- Sn3SSe5 [Cm, monoclinic], two-dimensional (2D) nanosheet, 2 monolayers: r2SCAN+D3(BJ) (remark: doubtful) E_vac − E_VBM 6.26 eV